Computed values

SnV<sub>2</sub>Ti<sub>2</sub>C<sub>3</sub> (space group No. 194) was studied in r²SCAN, where its shear modulus G equals 105 GPa and its E equals 262 GPa.

Y2HfN3 (space group P-3m1) was studied in r²SCAN, where its shear modulus G equals 145 GPa and its E equals 351 GPa.

Within r²SCAN, LiZnSb (space group F-43m) is found to have a shear modulus G of 36 GPa and an E of 87 GPa.

Within r²SCAN, La<sub>4</sub>KAsTe<sub>4</sub> (space group No. 166) is found to have a shear modulus G of 24 GPa and an E of 60 GPa.

Within r²SCAN, Ga<sub>2</sub>Mo<sub>6</sub>Ta<sub>3</sub>Mg<sub>4</sub>C<sub>6</sub> (space group No. 12) is found to have a shear modulus G of 61 GPa and an E of 161 GPa.

TlNb<sub>4</sub>Hf<sub>4</sub>Si<sub>8</sub>Sb<sub>4</sub>Te<sub>4</sub> (space group No. 65) was studied in r2SCAN+rVV10, where its shear modulus G equals 46 GPa and its E equals 114 GPa.

Within r2SCAN+rVV10, In<sub>3</sub>TlAuCs (space group No. 123) is found to have a shear modulus G of 12 GPa and an E of 30 GPa.

Within r²SCAN, Al2SiO5 (space group Pnnm) is found to have a shear modulus G of 98 GPa and an E of 244 GPa. Measurements on it find a shear modulus of 99.01 GPa (andalusite, single crystal, 298 K, Hill average from single-crystal elastic constants, Brillouin scattering). Measurements on Al2SiO5 (sillimanite, Pnma) find a Young's modulus of 236 GPa (single crystal, isotropic average).

Within r2SCAN+rVV10, Ga4SbAsP2 (space group Pmn21) is found to have a shear modulus G of 48 GPa and an E of 118 GPa.

Within r²SCAN, Al<sub>2</sub>GaZr (space group No. 123) is found to have a shear modulus G of 57 GPa and an E of 145 GPa.

ScRhZrRuTe2 (space group R3m) was studied in r²SCAN, where its shear modulus G equals 59 GPa and its E equals 154 GPa.

Ti<sub>3</sub>HfN<sub>4</sub> (space group No. 194) was studied in r²SCAN, where its shear modulus G equals 189 GPa and its E equals 465 GPa.

cinnabar (HgS) (space group No. 152) was studied in r2SCAN+rVV10, where its shear modulus G equals 15 GPa and its E equals 36 GPa.

Ta<sub>3</sub>CsTeSe<sub>3</sub>S<sub>2</sub> (space group No. 38) was studied in r²SCAN, where its shear modulus G equals 19 GPa and its E equals 48 GPa.

Cr<sub>2</sub>Ba<sub>3</sub>O<sub>8</sub> (space group No. 5) was studied in r2SCAN+U, where its shear modulus G equals 35 GPa and its E equals 91 GPa.

LiC<sub>32</sub>O<sub>4</sub>N<sub>2</sub>H<sub>33</sub> (space group No. 1) was studied in r2SCAN+D4, where its shear modulus G equals 6 GPa and its E equals 15 GPa.

Within r²SCAN, Nb<sub>3</sub>Th<sub>2</sub>AuO<sub>12</sub> (space group No. 15) is found to have a shear modulus G of 31 GPa and an E of 86 GPa.

Zr<sub>4</sub>HfMgN<sub>6</sub> (space group No. 164) was studied in r²SCAN, where its shear modulus G equals 148 GPa and its E equals 368 GPa.

Within r²SCAN, ZrHfI<sub>8</sub> (space group No. 13) is found to have a shear modulus G of 4 GPa and an E of 11 GPa.

Within r2SCAN+rVV10, LaSr<sub>3</sub>O<sub>4</sub> (space group No. 221) is found to have a shear modulus G of 63 GPa and an E of 159 GPa.

HfNa<sub>2</sub>TeO<sub>6</sub> (space group No. 163) was studied in r²SCAN, where its shear modulus G equals 36.8 GPa and its E equals 96 GPa.

Ga<sub>2</sub>Ni<sub>12</sub>CoSb (space group No. 139) was studied in r²SCAN, where its shear modulus G equals 86 GPa and its E equals 225 GPa.

NbAlLi<sub>2</sub>O<sub>4</sub> (space group No. 194) was studied in r²SCAN, where its shear modulus G equals 111 GPa and its E equals 271 GPa.

Within r2SCAN+rVV10, WTiO<sub>5</sub> (space group No. 12) is found to have a shear modulus G of 65 GPa and an E of 158 GPa.

BaZnSe2 (space group Pnma) was studied in r2SCAN+rVV10, where its shear modulus G equals 23 GPa and its E equals 59 GPa.

Bi2Se (space group P-3m1) was studied in r2SCAN+rVV10, where its shear modulus G equals 18 GPa and its E equals 45 GPa.

Ti<sub>7</sub>O<sub>13</sub> (space group No. 12) was studied in r²SCAN, where its shear modulus G equals 76 GPa and its E equals 198 GPa.

TcNaO<sub>4</sub> (space group No. 63) was studied in r²SCAN, where its shear modulus G equals 12 GPa and its E equals 31 GPa.

Within r²SCAN, TcRe<sub>3</sub>C<sub>2</sub> (space group No. 164) is found to have a shear modulus G of 269 GPa and an E of 662 GPa.

Ba<sub>2</sub>XeO<sub>6</sub> (space group No. 164) was studied in r2SCAN+rVV10, where its shear modulus G equals 38 GPa and its E equals 99 GPa.

Ga<sub>2</sub>Ni<sub>3</sub>Te<sub>2</sub> (space group No. 166) was studied in r²SCAN, where its shear modulus G equals 21 GPa and its E equals 54 GPa.

Within r²SCAN, NiPt2P6 (space group P-3) is found to have a shear modulus G of 126 GPa and an E of 306 GPa.